At the HSE06 level, NiAs-type MgTe [P63/mmc] shows a magnetic moment of 0.0 μB per atom.
At the r2SCAN+rVV10 level, CaNa6O16S4 [P21/c] shows a magnetic moment of 0.0 μB per atom.